Computed values

With r²SCAN+rVV10, we obtain for Rh₂RuS₄ (131̄) (C2/m, No. 12) a surface formation energy of 1.08 J/m2. With DFT-r2SCAN, we obtain for TaNi₄Be (101̄7) (R3m, No. 160) (spin-restricted) a surface formation energy of 2.82 J/m2. With DFT-r2SCAN, we obtain for Hf₆Rh₇As₃Te₄ (112̄3) (R3, No. 146) (remark: may be polar) a surface formation energy of 1.42 J/m2. Calculations on Cs₂AgH₂I₂F₃ (131̄) (C2, No. 5) with r²SCAN+rVV10 (remark: perhaps lowered by a distortion) yield a surface formation energy of 0.24 J/m2.